Calculated properties

When the gas-phase dissociative ionization e⁻ + SiF2(NHtBu) → SiF(NHtBu)⁺ + F + 2 e⁻ is calculated with PBE0-D3(BJ)//ωB97X-D3(BJ) (remark: not checked against measurements), the thermochemical threshold energy at 0 K is 13.04 eV.

When V_O defect in amorphous In-Ga oxide, In/Ga = 1/2 (180-atom cell, configuration 2) is calculated with r²SCAN + transition-state theory (remark: a learned potential made the glass; not checked against measurements; corrected for the glass's own relaxation), the log10 of the defect's diffusivity in cm²/s (at 100 °C, Fermi level at the conduction band minimum, with trapping at charge 0) is -20.1, the log10 of the defect's diffusivity in cm²/s (at 200 °C, Fermi level at the conduction band minimum, with trapping at charge 0) is -16.1, the log10 of the defect's diffusivity in cm²/s (at 300 °C, Fermi level at the conduction band minimum, with trapping at charge 0) is -13.5 and the log10 of the defect's diffusivity in cm²/s (at 400 °C, Fermi level at the conduction band minimum, with trapping at charge 0) is -11.7.

When Ba3Al5 (P63/mmc) (r2SCAN structure) is calculated with r²SCAN, the ballistic conductance per area (across the (0001) plane) is 0.246 ×10¹⁵ S/m², the ballistic conductance per area (across the (10-10) plane) is 0.185 ×10¹⁵ S/m², the ballistic conductance per area (across the (11-20) plane) is 0.187 ×10¹⁵ S/m² and the ballistic conductance per area (across the (10-11) plane) is 0.207 ×10¹⁵ S/m².

We ran r²SCAN on helium interstitial at a coherent twin boundary (CTB) lying on (111) in Cu (Fm-3m, #225) and found that its Bader charge of He (on the lowest site in the fault) is -0.11 e, its distance from He to its nearest atom (on the lowest site in the fault) is 1.804 Å, its Bader charge of He (far from the fault) is -0.11 e, its distance from He to its nearest atom (far from the fault) is 1.809 Å and its relaxation volume (far from the fault) is 10.9 Å³.

We ran HSE06 on interstitial F next to interstitial H in monoclinic ZrO2 (P21/c) (charge +1, spin 1/2, about C1 symmetry, nucleus: Zr with 7 O at 2.05 to 2.28 Å, 4.29 Å from the atom with the most spin) (remark: the isotropic part lacks core polarization) and found that its axial ⁹¹Zr hyperfine coupling b (A∥ = a + 2b) is -2.80 MHz.

We ran LAK on r²SCAN geometries on an In atom (bonded to 5 O at 2.07 to 2.22 Å) in amorphous In-Ga-Zn-O (In:Ga:Zn = 1:3:6) (non-defective cell, melt-quench realization 3) (remark: such values missed their lab check, which had only other elements; a learned potential made the glass) and found that its quadrupole coupling C_Q of ¹¹⁵In is 258 MHz.

We ran r²SCAN on Sc/Nb co-doped tetragonal Hf<sub>0.5</sub>Zr<sub>0.5</sub>O<sub>2</sub> (P42/nmc) with 12.5% Sc and 12.5% Nb on the cation sites (zero pressure, one Hf<sub>12</sub>Zr<sub>12</sub>Sc<sub>4</sub>Nb<sub>4</sub>O<sub>64</sub> SQS) (remark: not checked against measurements) and found that its calculated band gap (counting any defect levels) is 3.76 eV.

When the (111) face of Si<sub>2</sub>Zr (Cmcm, #63) (outer planes as cut: Zr/Si/Si2/Si at depths of 0.0/0.1/0.9/1.7 Å, axes: 3.7 × 14.8 × 3.7 Å) is calculated with r²SCAN+rVV10//rev-vdW-DF2 (remark: not checked against measurements), the surface energy is 1.95 J/m².